Calculated properties

hybrid DFT (HSE06) predicts that a film with its surfaces parallel to the (110) planes of IrW (≈8-Å-thick layer, film plane {100} in the underlying cubic frame, outermost Ir exchanged for Ni) has a work function φ of 4.1 eV. DFT (r2SCAN) predicts that theta-CuAl₂(101) surface (7.5 Å thick) has a work function φ of 4.6 eV. vdW-DF-C09 predicts that the (100) surface of LaIrAl3 [I4mm] (8.6 Å film) has a work function φ of 3.6 eV. DFT (r2SCAN) gives a film with its surfaces parallel to the (101) planes of Au₅Co (~11 Å thick ({331} of the parent cubic lattice)) a work function φ of 5.0 eV. r2SCAN+D3(BJ) gives a two-dimensional structure of NbS₂ [P-6m2, No. 187] (2L) a work function φ of 6.3 eV. SCAN+rVV10 gives CuNiZrSi₂(100) surface [I-4m2, No. 119] (3.7 Å thick) a work function φ of 4.0 eV. DFT (r2SCAN) gives ZnRh₂Y₂(100) surface [C2/c, No. 15] (4.8 Å thick) a work function φ of 2.9 eV. hybrid DFT (HSE06) predicts that the (100) surface of Sr2NbO4 [I4/mmm] (6.0 Å film) has a work function φ of 2.1 eV. MS-PBEl predicts that Zn₂Rh₄Sr₃(001) surface [C2/m, No. 12] (8.3 Å thick) has a work function φ of 2.7 eV. DFT (r2SCAN) predicts that B2 AuSc(110) surface (9.5 Å thick) has a work function φ of 3.7 eV. SOGGA predicts that Al₅CuIr₄(110) surface [P4/mmm, No. 123] (6.3 Å thick) has a work function φ of 5.0 eV. vdW-DF-cx predicts that Zn₃CuNb₂(10-10) surface [P6₃/mmc, No. 194] (13.0 Å thick) has a work function φ of 3.6 eV.